First-principles data

With PBEsol, we obtain for the titanium dioxide(010) surface [Pnma, #62] (thickness t = 7.5 Å) a VBM depth below vacuum of 7.74 eV. When TiO2 (anatase, I41/amd) is measured, the ionisation energy is 7.3 eV (valence band maximum relative to vacuum).
With BLYP+D3, we obtain for Na substituting for Sr in SrInAs [P3m1] (16.7% Na) (remark: doubtful) a total magnetization of the cell of 0.000 Bohr magnetons and a maximum site-projected spin moment of 0.000 Bohr magnetons.